According to r2SCAN+rVV10//rev-vdW-DF2, Al(CH3CH(CH2)CH3)(CH3) fragment on the aluminum-terminated Al3Ti(110) surface (remark: the same calculation in rev-vdW-DF2 missed its lab check; some starts fell apart, so it may be short-lived) has a formation energy, ΔE_form, using solid Al, CH4 gas and H2 gas as references of 2.58 eV.
According to rev-vdW-DF2, SiHI surface species on a NiSi2(111) slab with silicon termination (remark: this method missed its lab check; some starts fell apart, so it may be short-lived) has a formation energy w.r.t. SiH4(g) + HI(g) + H2(g) of -1.18 eV.
According to optB88-vdW//rev-vdW-DF2, CH2OH adsorbed on tetragonal MoSi2(110) with mixed Mo/Si termination (remark: the same calculation in rev-vdW-DF2 missed its lab check) has a formation energy w.r.t. CH4(g) + H2O(g) + H2(g) of 0.93 eV.
At the rev-vdW-DF2 level, SiOC(CH3)(CHC(CH3)(O)) on Ru(10-11) (remark: this method missed its lab check) shows a ΔE_form (ref. CH4(g), H2O(g), SiH4(g), H2(g)) of 1.38 eV.
According to HISS, an interstitial O2 molecule in a-InGaZnO of composition In:Ga:Zn = 2:1:2 (relative to O2 gas with EF at the conduction band minimum, for a void-adjacent site whose q = 0 configuration is triplet O2 with neither O metal-bound) (remark: a learned potential made the glass; not checked against measurements, and a related check on crystals missed; without dispersion; one site in one model) has a charged-state formation energy (q = 0) of 0.37 eV, a charged-state formation energy (q = -1) of -0.30 eV and a charged-state formation energy (q = -2) of -0.41 eV.
At the RPBE//rev-vdW-DF2 level, the CH2CNHC adsorbate on Co(0001) (remark: the same calculation in rev-vdW-DF2 missed its lab check) shows a formation energy w.r.t. CH4(g) + NH3(g) + H2(g) of 5.84 eV.
At the HSE06 (relaxed in HSE06) level, the F_O defect in a-In-Ga-O (In/Ga = 1/2) (O site with Ga–O = 1.78 Å and In–O = 2.05, 2.12 Å before defect formation, EF = E_CBM, chemical potentials from ½F2 and ½O2) (remark: a learned potential made the glass; not checked against measurements; one site in one model) shows a charged-state formation energy (q = +1) of -0.53 eV.
According to rev-vdW-DF2, CH2CHCHC adsorbed on the Al/Rh-terminated RhAl(110) surface (remark: this method missed its lab check) has a ΔEf [CH4(g)/H2(g) reference] of 4.74 eV.